HSE06 hybrid DFT run on MgNi2In in P4/mmm, #123 finished: K0 = 115 GPa
AM05 run on Ga2Se2Te in I4_1md, #109 finished: theoretical VBM–CBM gap = 1.73 eV
MS1 run on SC16 AlAs finished: E_f = -0.44 eV per atom; vs observed: AlAs (F-43m): formation enthalpy = -27.8 kcal/mol (298 K)
r²SCAN+D3(BJ)-ATM run on Na2Al2SSe3 in C2, #5 finished: theoretical min. direct gap = 3.564 eV
DFT (PBEsol) run on Sc3Hf2ZrNi6 in C2/m, #12 finished: transverse sound velocity vt of the polycrystalline aggregate = 2.352 km/s, elastic-constant Debye temperature TD = 316.1 K
r2SCAN meta-GGA run on CsYS2O8 in P-3m1, #164 (remark: without LO-TO splitting) finished: top zone-centre optical mode = 1287 cm-1
r²SCAN+D3(BJ) run on WRe2S2Se4 in Cm, #8 finished: lowest zone-center optical phonon frequency (negative if imaginary) = 80.31 cm-1
DFT (PBEsol) run on K3Lu3Se4S2 in C2/m, #12 finished: atomic volume = 26.4 Å³ per atom
PBEsol+DMFT run on TiZrV2N4 in P3m1, #156 finished: largest long-lived d-shell local moment in the paramagnetic state = 0.402 Bohr magnetons, largest instantaneous d-shell moment m_inst = 1.846 Bohr magnetons, effective mass enhancement = 1.359
r²SCAN+D3(BJ) run on ordered Cd0.25Hg0.75O in Pm, #6, (010)-plane biaxial strain: -2% finished: lattice constant a = 3.406 angstrom, length of lattice vector b = 5.375 angstrom, unit-cell edge length c = 6.703 angstrom, mass density = 10.72 g/cm^3, average distance from each atom to its closest neighbor = 2.039 angstrom, shortest O nearest-neighbour distance = 1.996 angstrom
DFT-LDA run on YScIrZn in F-43m, #216 finished: D(E) averaged from about 0.2 eV below to about 0.2 eV above EF = 0.571 states/eV per atom, average electron speed at the Fermi level = 5.291 10⁵ m/s
r2SCAN meta-GGA run on SrYIn4 in I-4m2 finished: E_f = -0.45 eV per atom
BEEF-vdW run on PtNi2Si3 in P4/mmm, #123 finished: D(E) averaged from about 0.2 eV below to about 0.2 eV above EF = 0.308 states/eV per atom
AFQMC run on CsLiH4N2 in Pm, #6 finished: crystal binding energy relative to isolated atoms = 3.097 eV per atom
PET-OMat-S (machine-learned potential) run on InAgSeTe in R-3m finished: atomic volume = 27.8 Å³ per atom
r2SCAN meta-GGA run on Ti3Cu4Sn2 in P-62m, #189 (remark: doubtful) finished: phonon-limited basal-plane resistivity at 300 K = 288.3 μΩ-cm, c-axis resistivity due to electron-phonon scattering at 300 K = 98.52 μΩ-cm, λe-ph = 0.439, electronic mean free path ℓ at 300 K = 1.992 nm